HSE06 ΔSCF on r2SCAN+rVV10 geometries predicts that a surface Hf atom (bonded to 4 O, and to O of the adsorbate; 0.8 Å below the adsorbate-free surface's top heavy atom) beside intact adsorbed HCOOH on bare monoclinic HfO2(001) (coverage 0.95 per nm²) (remark: its lab check passed, but had no case like this; the surface is metastable, as it has a lower form; at best metastable, as a reacted form is lower; a bond of the surface opens; less sure for a transition metal in a compound) has an E_B(Hf 4f7/2) − E_B(substrate Hf 4f7/2) of -0.15 eV.